Crystal; Symmetry; System; Theory; Remark; Isotropic ²⁹Si hyperfine coupling a [MHz]; Axial ²⁹Si hyperfine coupling b (A∥ = a + 2b) [MHz]
silicon (Si); -; W on a lattice site, charge -1, spin 1/2, about D2d symmetry, nucleus: Si with 3 Si at 2.35 to 2.36 Å and 1 W at 2.41 Å, 2.41 Å from the atom with the most spin, mean of 4 alike; PBEsol on HSE06 geometries; the isotropic part lacks core polarization; 27.2; 0.33
4H-silicon carbide; P6_3mc, #186; Cl atom occupying a C lattice site next to a vanadium atom occupying a Si lattice site, 4H polytype, charge +3, spin 1/2, on the quasi-cubic site of C and the quasi-cubic site of Si, about Cs symmetry, nucleus: Si with 4 C at 1.85 to 1.94 Å and 1 V at 2.62 Å, 2.62 Å from the atom with the most spin, mean of 2 alike; r2SCAN on HSE06 geometries; the isotropic part lacks core polarization; -25.3; -1.14
zircon-type hafnium orthosilicate; -; N atom occupying an O lattice site next to a N atom occupying an O lattice site, charge +1, spin 1/2, about C1 symmetry, nucleus: Si with 3 O at 1.62 Å and 1 N at 1.76 Å, 2.56 Å from the atom with the most spin; DFT-HSE06; "a lower, rearranged state exists; the isotropic part lacks core polarization"; -62.3; -6.65
zinc-blende SiGe; -; Zn atom occupying a Si lattice site, an ordered alloy, charge -1, spin 1/2, about Cs symmetry, nucleus: Si with 4 Ge at 2.40 to 2.41 Å, 6.05 Å from the atom with the most spin, mean of 2 alike; DD-PBE0 on HSE06 geometries; "probably depends on the cell's size; the isotropic part lacks core polarization"; -8.04; -3.88